Within PBEsol molecular dynamics, one impact of a neutral 25 eV Ar atom on bare TiN(100) slab (θ_i = 0°, aim point 0.1 Å off the centre of the largest gap between the top atoms, impact parameters 1.40 Å and 1.58 Å to two N atoms at the top, T = 0 K) (remark: not checked against measurements; one trajectory, not a mean) is found to have a number of the slab's bonds left broken of 0.00.